First-principles data

[r2SCAN+U] Sr6Mn5O16 (space group Cmce): shear modulus = 52 GPa, elastic modulus = 134 GPa
[hybrid DFT (HSE06)] MgAl2SiN4 (space group I-42m): net spin moment = 0.00 Bohr magnetons per atom
[Boltzmann equation in the hybrid HSE06] tetragonal PtS, temperature: 300: average κL at 300 K (HSE06, BTE) = 94.69 W m⁻¹ K⁻¹, lowest principal lattice thermal conductivity (LTC) at 300 K from an HSE06 phonon BTE calculation = 89.49 W m⁻¹ K⁻¹, ratio of maximum to minimum directional lattice thermal conductivity at 300 K from the Boltzmann transport equation with HSE06 = 1.09, average phonon linewidth-to-frequency ratio at 300 K from the Boltzmann transport equation with HSE06 = 0.16 %, fractional contribution of the wave-like channel to κph at T = 300 K (BTE, HSE06 force constants) = 0.05 %
[hybrid DFT (HSE06)] SrZn2As2 (space group P-3m1): calculated bandgap = 1.15 eV
[DFT (r2SCAN)] MgZr2N3 (110) (space group I4/mmm): electron work function = 2.24 eV
[DFT (r2SCAN)] Ba2Hg(BO3)2 (space group C2/c): shear modulus = 9 GPa, elastic modulus = 24 GPa
[r2SCAN+rVV10] CsGa3S5 (space group P21/c): net spin moment = 0.00 Bohr magnetons per atom
[G0W0@r2SCAN, with spin-orbit coupling where it matters, averaged at 300 K, over all directions] CdSiAs2 (space group P-42c), start: r²SCAN, carriers: holes: avg. mh* at the G0W0 level = 0.28 m_e
[r2SCAN+rVV10] Mg3As2 (101) (space group P4_2/nmc): surface energy σ = 0.67 J/m²
[DFT-PBEsol] YSc2Se3 (space group P-3m1): volume per atom = 20.8 Å³/atom
[DFT (r2SCAN)] BCT-ZnO: r2SCAN full-QHA average linear CTE at 300 K = 3.4 10⁻⁶/K, proportion of the positive part of the thermal expansion coefficient α at 300 K cancelled by phonons with Grüneisen parameter γ < 0, from the r2SCAN functional = 40 %; vs experiment: ZnO (zincite, P63mc): linear thermal expansion coefficient = 6.8 10⁻⁶/K (mean coefficient on heating, labelled alpha-1000; bulk linear, not along one axis)
[hybrid DFT (HSE06)] Pb2HfSnO6 (space group R3): calculated smallest direct gap = 4.36 eV